1. AlAsSe in Pm: r²SCAN+rVV10 ρ 3.77 g/cm3, energy relative to the most stable decomposition products 79 meV/atom, cohesive energy E_c 3.78 eV/atom
2. Ti₄Ge₂C₃ in R3̄m: DFT-r2SCAN ρ 5.48 g/cm3, energy relative to the most stable decomposition products 42 meV/atom, cohesive energy E_c 6.29 eV/atom, DOS at E_F 0.19 per eV per atom
3. MgWN2 in P63mc: DFT-r2SCAN ρ 9.17 g/cm3, cohesive energy E_c 5.63 eV/atom
4. moganite (SiO2) in C2/c: r²SCAN+rVV10 ρ 2.74 g/cm3, energy relative to the most stable decomposition products -377 meV/atom, cohesive energy E_c 6.56 eV/atom [observed: SiO2 (amorphous, fused quartz glass): density = 2.2 g/cm³ (293 K); SiO2 (phase not stated): cohesive energy = 6.43 eV per atom (heats of formation)]
5. SiTeS in P1̄: r²SCAN+D4 ρ 3.48 g/cm3, energy relative to the most stable decomposition products 27 meV/atom
6. Sr₄NaGeSe₄ in P4̄: DFT-r2SCAN ρ 4.20 g/cm3, energy relative to the most stable decomposition products 52 meV/atom, cohesive energy E_c 4.12 eV/atom
7. CaAs₂O₆ in P3̄1m: r²SCAN+rVV10 ρ 4.64 g/cm3, energy relative to the most stable decomposition products -84 meV/atom, cohesive energy E_c 4.83 eV/atom
8. ScSe₃ in P3̄1m: rev-vdW-DF2 ρ 3.55 g/cm3, energy relative to the most stable decomposition products 224 meV/atom, DOS at E_F 0.04 per eV per atom
9. La₅Sb₄Te₃ in I4/mmm: r²SCAN+rVV10 ρ 6.53 g/cm3, energy relative to the most stable decomposition products 166 meV/atom, cohesive energy E_c 4.75 eV/atom, DOS at E_F 0.58 per eV per atom
10. AuNb₂TaC₂S in R3m: DFT-PBEsol ρ 10.66 g/cm3, energy relative to the most stable decomposition products 33 meV/atom, DOS at E_F 0.52 per eV per atom
11. TaTiBa₂O₆ in Fm3̄m: DFT-r2SCAN ρ 7.47 g/cm3, energy relative to the most stable decomposition products -7 meV/atom, cohesive energy E_c 6.70 eV/atom, DOS at E_F 0.24 per eV per atom
12. InCuSr₂O₄ in P2₁/c: DFT-r2SCAN ρ 5.27 g/cm3, energy relative to the most stable decomposition products 100 meV/atom, cohesive energy E_c 4.76 eV/atom